Computed values

Calculations on substitutional As on the Li site (site 1 of 3) in rhombohedral Li7TaO6 (space group R3) (1 out of 14) with DFT (PBEsol) yield a substitutional energy of 5.53 eV.
With hybrid DFT (HSE06), we obtain for substitutional Mo on the vanadium site in tetragonal NbVCu2Ge4 (space group P4mm) (1 out of 4) a substitutional energy of 0.33 eV.
Calculations on substitutional Au on the Pt site in monoclinic Ca3Pt6PdB2 (space group C2/m) (1 out of 18) with hybrid DFT (HSE06) yield a substitutional energy of 1.09 eV.
With DFT (LDA), we obtain for substitutional Ni on the Sb site (next to 3 Se and 3 Te) in rhombohedral Sb2Se2Te (space group R3m) (1 out of 14) (remark: doubtful: it includes the strain energy of another functional's geometry) a substitutional energy of 1.23 eV.
With BLYP, we obtain for substitutional Si on the Al site in cubic Co2AlGe (space group Fm-3m) (1 out of 8) (remark: doubtful: it includes the strain energy of another functional's geometry) a substitutional energy of 1.11 eV.
With DFT (PBEsol), we obtain for Se substituting for Br in Cs2TlTiBr6 (space group I4/mmm) (1 in 18) a substitutional energy of 0.81 eV.
With SevenNet-0+D3(BJ) (machine-learned potential), we obtain for substitutional Cl on the Se site in orthorhombic W3MoS6Se2 (space group Imm2) (1 out of 4) a substitutional energy of -0.31 eV.
Calculations on substitutional Bi on the vanadium site in Cr3Si-type V3Ni (1 out of 24) with hybrid DFT (HSE06) yield a substitutional energy of 1.57 eV.
With DFT (PBEsol), we obtain for substitutional Ir on the W site in tetragonal W2B (space group I4/mcm) (1 out of 16) a substitutional energy of 0.30 eV.
Calculations on substitutional Sc on the Y site in trigonal La2Y2Lu2O9 (space group P-3m1) (1 out of 6) with PET-OMat-S (machine-learned potential) yield a substitutional energy of 0.53 eV.
Calculations on substitutional Pb on the Pt site in Cu3Au-type PtCu3 (1 out of 8) with DFT (r2SCAN) yield a substitutional energy of 1.32 eV.
Calculations on substitutional In on the Pb site in cubic Pb2TiNbO6 (space group Fm-3m) (1 out of 8) with r2SCAN+SOC yield a substitutional energy of -0.37 eV.
Calculations on Mg substituting for Zn in Y2ZnAl (space group Fm-3m) (1 in 8) with DFT (r2SCAN) yield a substitutional energy of 0.33 eV.
With hybrid DFT (HSE06), we obtain for In substituting for Zn (site 1 of 3) in Mg2Zn5O7 (space group C2/m) (1 in 15) (remark: doubtful: it includes the strain energy of another functional's geometry) a substitutional energy of 1.86 eV.
Calculations on substitutional Fe on the Ru site in hexagonal RuCo2Ni (space group P-6m2) (1 out of 9) with DFT (r2SCAN) yield a substitutional energy of -0.59 eV.
Calculations on substitutional Ta on the W site in orthorhombic Sr2CaWN4 (space group Pmn21) (1 out of 4) with DFT (PBEsol) yield a substitutional energy of 0.71 eV.
With PET-OMat-S (machine-learned potential), we obtain for substitutional Sn on the As site (site 1 of 3) in monoclinic Pb2As3O6Br (space group P21/m) (1 out of 12) a substitutional energy of 0.46 eV.
With hybrid DFT (HSE06), we obtain for As substituting for Se in Zn4S3Se (space group P63mc) (1 in 6) (remark: doubtful: it includes the strain energy of another functional's geometry) a substitutional energy of 2.41 eV.
With r2SCAN+rVV10, we obtain for N substituting for O (next to 4 Mg and 2 Ni) in MgNiO2 (space group Pmmm) (1 in 24) (remark: doubtful: it includes the strain energy of another functional's geometry) a substitutional energy of 5.10 eV.
Calculations on substitutional Ti on the Zr site in cubic Zr3Au2Al (space group Fd-3m) (1 out of 12) with hybrid DFT (HSE06) yield a substitutional energy of 0.49 eV.
With DFT (PBEsol), we obtain for substitutional P on the N site (site 2 of 4) in monoclinic Ga5AlN4As2 (space group Cm) (1 out of 12) a substitutional energy of -0.20 eV.
Calculations on substitutional S on the P site (site 5 of 8) in monoclinic ordered In0.875Ga0.125P (space group Cm) (1 out of 16) with DFT (PBEsol) yield a substitutional energy of 0.04 eV.
Calculations on As substituting for Si (next to 6 Pt and 3 Ti) in Ti3Pt4Si4 (space group C2/m) (1 in 12) with hybrid DFT (HSE06) yield a substitutional energy of 1.47 eV.
With PET-OMat-S (machine-learned potential), we obtain for substitutional Si on the As site in tetragonal TaAs (space group I41md) (1 out of 18) a substitutional energy of 0.58 eV.
Calculations on substitutional C on the B site (9-fold site) in orthorhombic HfNb2B4 (space group Immm) (1 out of 20) with MACE-MPA-0 (machine-learned potential) yield a substitutional energy of 1.63 eV.
With TM, we obtain for W substituting for Nb in Nb2Pd (space group Fmmm) (1 in 18) (remark: doubtful: it includes the strain energy of another functional's geometry) a substitutional energy of 0.35 eV.
Calculations on substitutional K on the Sr site (next to 1 Au and 2 Pd) in tetragonal Sr8Pd5Au (space group I-4) (1 out of 16) with MACE-MPA-0 (machine-learned potential) yield a substitutional energy of 1.10 eV.
With TM, we obtain for substitutional Cl on the O site in cubic La3GaO (space group Pm-3m) (1 out of 8) (remark: doubtful: it includes the strain energy of another functional's geometry) a substitutional energy of 4.42 eV.
Calculations on substitutional Au on the Co site (site 4 of 4) in trigonal Nb2Co8NiAl (space group P3m1) (1 out of 24) with DFT (PBEsol) yield a substitutional energy of 0.98 eV.
With rVV10, we obtain for substitutional Ta on the Sb site (5-fold site) in monoclinic Sb2AsS2 (space group C2/m) (1 out of 12) a substitutional energy of -0.66 eV.
With BEEF-vdW, we obtain for substitutional Pt on the Cd site in wurtz-stannite Ag2CdSiS4 (1 out of 4) (remark: doubtful: it includes the strain energy of another functional's geometry) a substitutional energy of 2.34 eV.
Calculations on substitutional Zn on the Mg site in trigonal Mg2ScPd2 (space group P-3m1) (1 out of 12) with r2SCAN+SOC (remark: doubtful: it includes the strain energy of another functional's geometry) yield a substitutional energy of 0.17 eV.